Calculations on a nearest-neighbor Ge_Zr–Ge_Zr pair in monoclinic zirconium oxide (P2₁/c) (charge +1, spin 1/2, about Ci symmetry, nucleus: Zr with 7 O at 2.03 to 2.44 Å, 3.92 Å from the atom with the most spin, mean of 2 alike) with DD-PBE0 on HSE06 geometries yield a quadrupole coupling eQVzz/h of ⁹¹Zr of -38.9 MHz and a net spin on the atom (in its Voronoi cell) of 0.000 electrons.
With r2SCAN on HSE06 geometries, we obtain for a nearest-neighbor Si_Hf–W_Hf pair in hafnium zirconate (Pc) (polar orthorhombic phase, Hf and Zr in alternate (001) planes, charge -1, spin 3/2, about C1 symmetry, nucleus: Zr with 7 O at 2.06 to 2.30 Å, 3.34 Å from the atom with the most spin) (remark: not checked against measurements) a quadrupole coupling eQVzz/h of ⁹¹Zr of 28.0 MHz.